Computed values

Within r2SCAN, cubic CsO4Cl (F-43m) (+1% uniaxial strain along [110], other dimensions held) is found to have an electron effective mass m* of 0.57 m_e. Within PBEsol, monoclinic Y<sub>2</sub>ZrO<sub>5</sub> (No. 15) is found to have an electron effective mass m* of 2.42 m_e. Mg2TiSiO6 (R3) (-3% uniaxial strain along [1-100]) was studied in RPBE, where its electron effective mass m* equals 2.15 m_e. monoclinic NaCdBO<sub>3</sub> (No. 15) (in the unit cell of NaMgBO<sub>3</sub>) was studied in r2SCAN, where its electron effective mass m* equals 0.47 m_e.